InGaZnO4 (space group R3m) doped with 3.1×10²¹ cm⁻³ Tl on 25% of the In sites, crystalline, separate Ga and Zn layers, periodic dopants (q = 0), undoped r2SCAN cell, w/o SOC by TASK on r2SCAN geometries (remark: not checked against measurements) → mean energy of the Tl s level in the conduction band (above the valence band edge) 3.75 eV, bottom of the Tl s level in the conduction band (above the valence band edge) 2.83 eV, top of the Tl s level in the conduction band (above the valence band edge) 4.12 eV, filling of the Tl s level in the conduction band 0.0 %, share on Tl of the Tl s level in the conduction band 40 %